First-principles data

[DFT-LDA] Hf5CN4 (C2/m): DOS within ~0.2 eV of EF = 0.268 states/eV per atom
[BEEF-vdW] CaMg2La (Fm-3m), Ti substituting for Ca, 1 in 8 (remark: doubtful: it includes the strain energy of another functional's geometry): substitutional energy = 1.3 eV